First-principles data

At the r2SCAN level, tetragonal Na1 Sc1 Si1(001) [P4/nmm] shows a specific surface energy of 0.27 J m-2.

According to r2SCAN+rVV10, monoclinic Ba3 La1 N8 Ti2 Zr2 [Pm] has a plasma energy (minimum over polarisation directions) of 1.23 eV, an intermediate-to-maximum principal plasma frequency ratio of 0.91, a solar absorptance α_s (flat surface) of 75 %, a T_vis (daylight, 10 nm thick film) of 75 %, a Q_LSP (−ε′/ε″) at 1550 nm of 0.88 and a R(1550 nm) of 50 %.

According to r2SCAN+U, Ti2GeO6 [P42/mnm] has an atomic volume of 10.1 A^3/atom.

According to r2SCAN, cubic Au2 Mg1 Y1(111) [Fm3̄m] has a specific surface energy of 1.10 J m-2.

According to r2SCAN+rVV10, monoclinic Bi2 F7 Hg4 O3 Ta1 [Pc] (wavelength: 633, thickness: 10) has a plasma energy (minimum over polarisation directions) of 0.02 eV, an intermediate-to-maximum principal plasma frequency ratio of 0.58, an optical transmission window width above the lowest-energy plasmon of 1.88 eV, a R(633 nm) of 46 %, a Q_LSP (−ε′/ε″) at 633 nm of 0.00 and a L* of 71.

According to r2SCAN, cubic O12 Sb5 Y3 [I4̄3m] has a magnetization M of 0.00 μ_B/atom.

At the r2SCAN level, Ir2Te5 [P-1] shows an E_f of -0.27 eV per atom.

At the HSE06 level, orthorhombic Ag1 Na1 Sb2 [P2₁2₁2₁] shows an atomic volume of 27.9 A^3/atom.

According to r2SCAN+rVV10, monoclinic Cl1 In1 S4 Sb2 [C2/m] has an E_f of -0.62 eV per atom.

According to r2SCAN, Rb4O [Cmmm] (spin-orbit: if heavy) has a phonon-limited electrical resistivity at 300 K in the lowest-resistivity direction of 9.27 micro-ohm cm, a resistivity anisotropy ρ_max/ρ_min of 3.33, a phonon-limited resistivity at 77 K from the Ziman formula (r2SCAN, including any spin-orbit correction) of 3.60 micro-ohm cm, a d ln ρ_e-ph/dT at T = 300 K (r2SCAN, SOC-corrected where applicable) of 0.346 % per K, an electron transport relaxation time τ_tr at 300 K (Drude model, r2SCAN, incl. any SOC correction) of 43.2 fs and a bare plasma frequency from the r2SCAN functional, after any correction for spin-orbit effects of 2.60 eV.

At the r2SCAN level, the (10-10) surface of KMgAsO4 [P63] shows a specific surface energy of 0.81 J m-2.

At the r2SCAN level, orthorhombic B2 Ba2 Hg1 O6(010) [Pbcn] shows a specific surface energy of 0.35 J m-2.